First-principles data

| Compound | Symmetry | System | Functional | Remark | Hall carrier concentration n_H at 295 K (from the magnitude of the mean R_H) [×10²² cm⁻³] | Hall mobility at 295 K normalized to a 1 nm mean free path [cm2/V·s] |
|---|---|---|---|---|---|---|
| ZrNiSi | Pnma | r2SCAN structure, axes b < a < c | r²SCAN + Boltzmann transport with a constant mean free path | this method missed its lab check; the bands' parts of the mean Hall coefficient nearly cancel, so unequal scattering could change even its sign | 0.329 | 2.08 |
| LiHg3 | P63/mmc | r2SCAN structure | HSE06 + Boltzmann transport with a constant mean free path | the same calculation in r2SCAN missed its lab check | 10.3 | 0.483 |
| C15 LaIr₂ | - | cell and coordinates from the r²SCAN meta-GGA | PBEsol + Boltzmann transport with a constant mean free path | the same calculation in r2SCAN missed its lab check | 2.16 | 0.942 |
| Zr3Pd4 | R-3 | r2SCAN structure | r²SCAN + Boltzmann transport with a constant mean free path | this method missed its lab check | 1.49 | 1.97 |
| LiYCu₂P₂ | P3̄m1, No. 164 | cell and coordinates from the r²SCAN meta-GGA | PBEsol + Boltzmann transport with a constant mean free path | the same calculation in r2SCAN missed its lab check | 0.713 | 1.40 |
| IrIn3 | Pnma | r2SCAN structure, axes c < a < b | r²SCAN + Boltzmann transport with a constant mean free path | this method missed its lab check; the bands' parts of the mean Hall coefficient nearly cancel, so unequal scattering could change even its sign | 2.91 | 0.997 |
| MnP-type PdGe | Pnma, No. 62 | r2SCAN-relaxed structure, b < a < c | LAK + Boltzmann transport with a constant mean free path | the same calculation in r2SCAN missed its lab check | 5.12 | 0.811 |
| HfReSi | P6̄2m, No. 189 | cell and coordinates from the r²SCAN meta-GGA | PBEsol + Boltzmann transport with a constant mean free path | the same calculation in r2SCAN missed its lab check; so anisotropic that a polycrystal's value can lie far from the mean | 0.330 | 5.18 |
| La₄C₅Cl₂ | C2/m, No. 12 | relaxed using the r2SCAN functional, b the shortest axis and a the longest | r²SCAN+SOC + Boltzmann transport with a constant mean free path | the same calculation in r2SCAN missed its lab check | 1.50 | 1.43 |
| Ca₂MgPt₂ | Immm, No. 71 | r²SCAN geometry, a < b < c setting | PBEsol + Boltzmann transport with a constant mean free path | the same calculation in r2SCAN missed its lab check | 40.0 | 0.105 |
| MgOs₃B₄ | Cmcm, No. 63 | r2SCAN-relaxed structure, a < c < b | PBEsol + Boltzmann transport with a constant mean free path | the same calculation in r2SCAN missed its lab check; so anisotropic that a polycrystal's value can lie far from the mean | 14.5 | 0.255 |
| Hf₃Te₂ | I4/mmm, No. 139 | cell and coordinates from the r²SCAN meta-GGA | r²SCAN + Boltzmann transport with a constant mean free path | this method missed its lab check; without dispersion, so weakly bound layers or chains may lie too far apart; the bands' parts of the mean Hall coefficient nearly cancel, so unequal scattering could change even its sign; so anisotropic that a polycrystal's value can lie far from the mean | 4.47 | 0.506 |
| Li2Ni12P7 | P-6 | r2SCAN structure | PBEsol + Boltzmann transport with a constant mean free path | the same calculation in r2SCAN missed its lab check; so anisotropic that a polycrystal's value can lie far from the mean | 3.98 | 0.846 |
| YPtAs | P63/mmc | r2SCAN structure | r²SCAN + Boltzmann transport with a constant mean free path | this method missed its lab check; the bands' parts of the mean Hall coefficient nearly cancel, so unequal scattering could change even its sign; so anisotropic that a polycrystal's value can lie far from the mean | 2.32 | 0.867 |
| Ni₂Ga₃ | P3̄m1, No. 164 | cell and coordinates from the r²SCAN meta-GGA | PBEsol + Boltzmann transport with a constant mean free path | the same calculation in r2SCAN missed its lab check | 3.16 | 1.53 |
| Os3Sn7 | Im-3m | r2SCAN structure | r²SCAN + Boltzmann transport with a constant mean free path | this method missed its lab check | 0.591 | 4.45 |
| HfGa₂ | I4₁/amd, No. 141 | cell and coordinates from the r²SCAN meta-GGA | r²SCAN + Boltzmann transport with a constant mean free path | this method missed its lab check; the bands' parts of the mean Hall coefficient nearly cancel, so unequal scattering could change even its sign | 5.34 | 0.648 |
| TlCu₂Se₂ | I4/mmm, No. 139 | cell and coordinates from the r²SCAN meta-GGA | r²SCAN+SOC + Boltzmann transport with a constant mean free path | the same calculation in r2SCAN missed its lab check; so anisotropic that a polycrystal's value can lie far from the mean | 2.31 | 1.19 |
| tetragonal YC₂ | I4/mmm, No. 139 | cell and coordinates from the r²SCAN meta-GGA | LAK + Boltzmann transport with a constant mean free path | the same calculation in r2SCAN missed its lab check | 2.55 | 2.29 |
| HfP2 | Pnma | r2SCAN structure, axes b < a < c | LAK + Boltzmann transport with a constant mean free path | the same calculation in r2SCAN missed its lab check; the mean Hall coefficient's sign depends on the scattering that is assumed; so anisotropic that a polycrystal's value can lie far from the mean | 1.23 | 0.821 |
| SrIn | Fdd2, No. 43 | crystal structure from r2SCAN, cell edges c, a, b in order of increasing length | r²SCAN+SOC + Boltzmann transport with a constant mean free path | the same calculation in r2SCAN missed its lab check; its Fermi surface is small, so slight doping could change this greatly; so anisotropic that a polycrystal's value can lie far from the mean | 0.404 | 1.01 |
| BaPtAs₂ | Cmcm, No. 63 | crystal structure from r2SCAN, cell edges c, a, b in order of increasing length | r²SCAN + Boltzmann transport with a constant mean free path | this method missed its lab check; so anisotropic that a polycrystal's value can lie far from the mean | 2.72 | 1.03 |
| Zr2TlC | P63/mmc | r2SCAN structure | r²SCAN+SOC + Boltzmann transport with a constant mean free path | the same calculation in r2SCAN missed its lab check; so anisotropic that a polycrystal's value can lie far from the mean | 0.470 | 6.06 |
| LuRhIn | Pnma, No. 62 | r2SCAN-relaxed structure, b < a < c | PBEsol + Boltzmann transport with a constant mean free path | the same calculation in r2SCAN missed its lab check; so anisotropic that a polycrystal's value can lie far from the mean | 2.04 | 1.75 |